First-principles data

Crystal & Space group & System & Method & Remark & Result \\
\hline
S & P3121 & - & DFT (PBEsol) & doubtful & lowest optical phonon frequency at Γ (imaginary shown as negative) 109.4 cm^-1 \\
Sr3In & Fm-3m & - & PET-OMAD-S (machine-learned potential) & - & lowest optical phonon frequency at Γ (imaginary shown as negative) 53.73 cm^-1 \\
ringwoodite (magnesium orthosilicate) & - & - & MACE-MPA-0 (machine-learned potential) & - & lowest optical phonon frequency at Γ (imaginary shown as negative) 191.5 cm^-1 \\
H2CdO2 & - & sheet, +1% biaxial strain in its plane & DFT (PBEsol) & - & lowest optical phonon frequency at Γ (imaginary shown as negative) 216.3 cm^-1 \\
cubic praseodymium hexaboride (PrB$_6$) & Pm$\bar{3}$m & - & MACE-MPA-0 (machine-learned potential) & not the ground state & lowest optical phonon frequency at Γ (imaginary shown as negative) 83.85 cm^-1 \\
In4AlP5 & Cm & - & PET-MAD-S 1.6 (machine-learned potential) & - & lowest optical phonon frequency at Γ (imaginary shown as negative) 63.31 cm^-1 \\
rhombohedral cadmium chloride (CdCl$_2$) & R$\bar{3}$m & under +3% shear between [1$\bar{1}$00] and [0001] & MACE-MPA-0+D3(BJ) (machine-learned potential) & - & lowest optical phonon frequency at Γ (imaginary shown as negative) 118.4 cm^-1 \\
tungsten disulfide (WS$_2$) & - & 2D sheet, under an in-plane biaxial strain of +1.5% & DFT-LDA & - & lowest optical phonon frequency at Γ (imaginary shown as negative) 296.1 cm^-1 \\
Zr$_2$P$_2$ClBr & - & 2D sheet & PET-MAD-S 1.6 (machine-learned potential) & - & lowest optical phonon frequency at Γ (imaginary shown as negative) 67.82 cm^-1 \\
orthorhombic BiSbSeTe$_2$ & Imm2 & - & PET-OMat-S (machine-learned potential) & - & lowest optical phonon frequency at Γ (imaginary shown as negative) -72.47 cm^-1 \\
trigonal Au$_3$In$_4$Sn$_2$ & P3m1 & - & PET-OMat-S (machine-learned potential) & - & lowest optical phonon frequency at Γ (imaginary shown as negative) 27.47 cm^-1 \\
germanium selenide (GeSe) & - & 2D sheet, under an in-plane biaxial strain of +1.5% & PET-OMAD-S (machine-learned potential) & - & lowest optical phonon frequency at Γ (imaginary shown as negative) 73.68 cm^-1 \\
ScZnInO4 & R3m & - & DFT (PBEsol) & - & lowest optical phonon frequency at Γ (imaginary shown as negative) 79.34 cm^-1 \\
SiH & P-3m1 & -1% biaxial strain in the (0001) plane & rev-vdW-DF2 & - & lowest optical phonon frequency at Γ (imaginary shown as negative) 391.0 cm^-1 \\
WPt2 & Immm & - & DFT (PBE) & - & lowest optical phonon frequency at Γ (imaginary shown as negative) 102.8 cm^-1 \\
beta-PtAl & - & (001)-plane biaxial strain: +1.5% & PET-OMAD-S (machine-learned potential) & - & lowest optical phonon frequency at Γ (imaginary shown as negative) 223.2 cm^-1 \\
tetragonal MgAu$_6$Zn & P4/mmm & - & PET-OMAD-S (machine-learned potential) & - & lowest optical phonon frequency at Γ (imaginary shown as negative) 50.83 cm^-1 \\
MgCd5S6 & P3m1 & on the lattice of MgCd5Se6 & r2SCAN meta-GGA & - & lowest optical phonon frequency at Γ (imaginary shown as negative) 29.86 cm^-1 \\
gallium arsenide (GaAs) & - & -4.5% uniaxial deformation along [111], cell otherwise fixed & GFN1-xTB (tight binding) & - & lowest optical phonon frequency at Γ (imaginary shown as negative) 227.3 cm^-1 \\
monoclinic Fe$_3$Co$_8$Pd & P2/m & - & EAM (force field) & - & lowest optical phonon frequency at Γ (imaginary shown as negative) 67.73 cm^-1 \\
HfSnSi2O8 & I-4m2 & -3.6% biaxial strain in the (001) plane, other dimensions held & MACE-MPA-0 (machine-learned potential) & - & lowest optical phonon frequency at Γ (imaginary shown as negative) 60.39 cm^-1 \\
Ga2AlNAs2 & P3m1 & - & DFT (PBEsol) & - & lowest optical phonon frequency at Γ (imaginary shown as negative) 54.16 cm^-1 \\
Sn3GeSi2N8 & Pm & - & MACE-MPA-0 (machine-learned potential) & - & lowest optical phonon frequency at Γ (imaginary shown as negative) 76.19 cm^-1 \\
rutile titanium dioxide & - & under +3% shear between [100] and [001] & DFT (PBEsol) & doubtful & lowest optical phonon frequency at Γ (imaginary shown as negative) 32.34 cm^-1 \\
tetragonal sodium aluminum hydride & - & (001)-plane biaxial strain: -1.5% & DFT (PBE) & - & lowest optical phonon frequency at Γ (imaginary shown as negative) 116.9 cm^-1; direction-averaged optical dielectric constant 3.255; orientationally averaged refractive index in the long-wavelength limit 1.804; linear birefringence (e-ray index minus o-ray index) 0.048 \\
tetragonal NbZrSi$_2$O$_8$ & I$\bar{4}$m2 & - & SevenNet-l3i5 (machine-learned potential) & - & lowest optical phonon frequency at Γ (imaginary shown as negative) 126.7 cm^-1 \\
Ti$_2$AlC MAX phase & P6$_3$/mmc & under 9 GPa pressure & PET-OMat-S (machine-learned potential) & - & lowest optical phonon frequency at Γ (imaginary shown as negative) 100.8 cm^-1 \\
orthorhombic SrCaZrCrO$_6$ & Pmmm & - & CHGNet 0.3.0 (machine-learned potential) & - & lowest optical phonon frequency at Γ (imaginary shown as negative) -177.8 cm^-1 \\
orthorhombic TiNbCo$_4$ & Pmma & - & PET-OMat-S (machine-learned potential) & - & lowest optical phonon frequency at Γ (imaginary shown as negative) 25.07 cm^-1 \\
hexagonal MoAg & P$\bar{6}$m2 & - & MACE-MPA-0 (machine-learned potential) & - & lowest optical phonon frequency at Γ (imaginary shown as negative) 68.71 cm^-1 \\
trigonal InGaN$_2$ & P3m1 & -1.5% uniaxial deformation along [11$\bar{2}$0], cell otherwise fixed & MACE-MPA-0 (machine-learned potential) & - & lowest optical phonon frequency at Γ (imaginary shown as negative) 99.27 cm^-1 \\
rhombohedral scandium chloride (ScCl$_3$) & R$\bar{3}$ & - & r2SCAN+rVV10 & - & lowest optical phonon frequency at Γ (imaginary shown as negative) 85.96 cm^-1 \\